Computed values

[GFN1-xTB (tight binding)] trigonal ZrSi₇C₈ in P3m1: hole mass (harmonic mean over directions) = 1.405 m_e
[PBE+U] orthorhombic Gd₂RhAs₃ in Pnma: largest spin moment on one atom = 6.900 μB
[PBE] orthorhombic NaLaRu₂O₆ in Amm2: density of states within about 0.2 eV of the Fermi level = 0.541 states/eV per atom, spin polarisation near the Fermi level = -3.21 %, largest spin moment on one atom = 0.455 μB
[PBE] hexagonal Cs₃ClBr₂ in P6̄m2 (remark: doubtful): hole mass (harmonic mean over directions) = 2.834 m_e
[PBEsol] rhombohedral CoRuSi₂Ge₂ in R3̄m, same cell size and shape as CoNiSi₂Ge₂: mean distance to the nearest neighbour = 2.297 Å, mean distance from the Ru site to its 8 nearest neighbours = 2.445 Å
[PET-OMat-S (machine-learned potential)] tetragonal CaIn₂Si₂ in P4mm, uniaxial [001] strain of +1.5%: energy relative to the unstrained cell = 0.828 meV/atom, uniaxial stress, positive in tension = 0.619 GPa
[PBEsol] cubic GdLaPd₄ in F4̄3m, (001)-plane biaxial strain: -2%: magnetic moment = 1.17 μB per atom
[WC] orthorhombic HfZrTiN₃ in Imm2: density of states within about 0.2 eV of the Fermi level = 0.379 states/eV per atom
[MS2] monoclinic PtNi₃Si₄ in Pm: density of states within about 0.2 eV of the Fermi level = 0.264 states/eV per atom
[MACE-MPA-0 (machine-learned potential)] Hf5NbC6 in C2/m, -2% biaxial strain in the (001) plane: volume = 12.0 Å³ per atom
[PBE] ilmenite-type ZnGeO₃ in R3̄, (101̄0)-plane biaxial strain: +1%: volume = 10.4 Å³ per atom
[PBEsol] monoclinic Ag₂TeO₃ in C2/m (remark: doubtful): hole mass (harmonic mean over directions) = 1.101 m_e